Compound & Symmetry & Case & Theory & Remark & Specific surface energy [J m⁻²] \\
\hline
Al2Mg & P-3m1 & (10-11) slab, 7.6 Å slab & BLYP & doubtful: it includes the strain energy of another functional's geometry & 0.38 \\
LuNi4P2 & P42/mnm & (001) surface, 3.5 Å film & MACE-MPA-0 (machine-learned potential) & - & 1.73 \\
SnSi2 & I4/mmm & (110) slab, 7.1 Å slab & vdW-DF-cx & - & 0.87 \\
IrMo & P-6m2 & (11-20) slab, 5.5 Å slab & PW91 & doubtful: it includes the strain energy of another functional's geometry & 3.13 \\
Heusler AlNi2Mn & - & (110) slab, 4.0 Å slab & DFT-LDA & doubtful: it includes the strain energy of another functional's geometry & 2.45 \\
LaH3 & Fm-3m & (110) slab, 11.8 Å slab & DFT-LDA & doubtful: it includes the strain energy of another functional's geometry & 0.96 \\
B2 CuY & - & (110) slab, 9.7 Å slab & DFT-LDA & doubtful: it includes the strain energy of another functional's geometry & 1.25 \\
ordered Cd0.5Zn0.5S & P3m1 & (11-20) slab, 9.8 Å slab & DFT (PBEsol) & - & 0.38 \\
AgAlSSe & Cc & (010) surface, 12.5 Å film & PET-MAD-S 1.6 (machine-learned potential) & - & 0.45 \\
ordered Ge0.5Si0.5O2 & P21 & (001) slab, 7.0 Å slab & PW91 & doubtful: it includes the strain energy of another functional's geometry & 1.46 \\
PdAu & R-3m & (10-10) surface, 4.1 Å film & SevenNet-0 (machine-learned potential) & - & 1.17 \\
W3GeSi5 & Imm2 & (010) slab, 19.5 Å slab & PET-MAD-S 1.6 (machine-learned potential) & - & 2.92 \\